First-principles data

PbSi₇ in Cmm2, #35 by PET-OMAD-S (machine-learned potential) → V/N 23.3 Å3/atom